HSE06 gives PaU2S6 [Immm, #71] a theoretical bandgap energy of 0.76 eV.
HSE06 predicts that Ca6Bi3As [P2_1/c, #14] has a theoretical bandgap energy of 1.02 eV.
HSE06 predicts that Li3Y3NpTe8 [R-3m, #166] has a theoretical bandgap energy of 1.42 eV.
HSE06 gives MnTiS3 [R-3, #148] a theoretical bandgap energy of 1.50 eV.
r2SCAN+rVV10 predicts that K3Tb2DySe6 [C2/m, #12] (remark: 4f levels left out) has a theoretical bandgap energy of 2.22 eV.
r2SCAN+rVV10 predicts that Ti3VTe6 [R-3, #148] has a theoretical bandgap energy of 0.00 eV.
HSE06 predicts that brannerite-type magnesium metavanadate has a theoretical bandgap energy of 4.17 eV.
HSE06 predicts that TbTmCu2O2Se2 [P4mm, #99] (remark: 4f levels left out) has a theoretical bandgap energy of 2.35 eV.
r2SCAN predicts that Ta5Rh4Pd [P4/mmm, #123] has a theoretical bandgap energy of 0.00 eV.
HSE06 predicts that K2InSb [Pbcm, #57] has a theoretical bandgap energy of 0.18 eV.
HSE06 gives SrCa2SnO [P4/mmm, #123] a theoretical bandgap energy of 0.00 eV.
HSE06 predicts that NiSn2Te2F2 [P-4m2, #115] has a theoretical bandgap energy of 0.00 eV.
HSE06 predicts that KBa2PaSe5 [Immm, #71] has a theoretical bandgap energy of 1.91 eV.
HSE06 gives In4SnSe7 [Pmn2_1, #31] a theoretical bandgap energy of 2.29 eV.
HSE06 predicts that Ba2In5As5 [Pnma, #62] has a theoretical bandgap energy of 0.60 eV.
r2SCAN gives NaSF5 [Pnma] a theoretical bandgap energy of 5.81 eV.
HSE06 gives ZnPt3O8 [R-3m, #166] a theoretical bandgap energy of 0.00 eV.
HSE06 gives C13H9NO3 [P-1, #2] a theoretical bandgap energy of 3.22 eV.
r2SCAN gives La4AgGa12 [Im-3m, #229] a theoretical bandgap energy of 0.00 eV.
HSE06 gives C2H12MoN6O4 [P2_1/m, #11] a theoretical bandgap energy of 5.70 eV.
r2SCAN predicts that LaScPd2 [P4/mmm, #123] has a theoretical bandgap energy of 0.00 eV.
HSE06 gives Ba2BN2Cl [I4_132, #214] a theoretical bandgap energy of 3.90 eV.
HSE06 gives ZnHfN2 [P3m1] a theoretical bandgap energy of 3.36 eV.
HSE06 gives C28H28Br2N2O12 [P-1] a theoretical bandgap energy of 3.08 eV.
HSE06 gives K6AgSn2 [R-3m, #166] a theoretical bandgap energy of 0.00 eV.
HSE06 gives SrErF5 [C2/c, #15] (remark: 4f levels left out) a theoretical bandgap energy of 9.55 eV.
r2SCAN gives Ga2Hf5N3 [R-3m] a theoretical bandgap energy of 0.00 eV.
HSE06 predicts that Rb2Ga2Sb2Se [C2/m, #12] has a theoretical bandgap energy of 0.53 eV.
HSE06 gives Rb2NaZn2H5C4O14 [P21/c] a theoretical bandgap energy of 6.33 eV.
r2SCAN+rVV10 gives C9H14O2 [P2_1, #4] a theoretical bandgap energy of 3.96 eV.
HSE06 gives K2MgMo2O8·2H2O [P-1, #2] a theoretical bandgap energy of 5.91 eV.
HSE06 gives Pm2Be2GeO7 [P-42_1m, #113] (remark: 4f levels left out) a theoretical bandgap energy of 6.28 eV.